Crystal & Case & Theory & Remark & Energy change on adsorption of the intact molecule (negative if bound) [eV] \\
\hline
clean (110) surface of tungsten & triethylaluminium adsorbed, supercell area of 1.13 nm² & rev-vdW-DF2//r²SCAN+rVV10 & this method missed its lab check on desorption; a lower, reacted state exists & -2.25 \\